First-principles data

L12-ordered Pt3Cu was studied in PBEsol (remark: doubtful), where its electronic DOS in a window of about ±0.4 eV centered on the Fermi energy equals 0.833 states/eV per atom.